Mo(N(CH3)2)4 adsorbed on Mo(110) precovered with 5.7 CH3 per nm², 1.75 nm² cell by rev-vdW-DF2 => shortest bond between an Mo atom of the adsorbate and an Mo atom of the surface 2.67 Å, shortest adsorbate-to-substrate N–Mo bond distance 2.19 Å, shortest adsorbate-to-substrate H–Mo bond distance 2.17 Å, r_max(Mo–N), adsorbate-internal bonds 2.20 Å, r_max(C–N), adsorbate-internal bonds 1.48 Å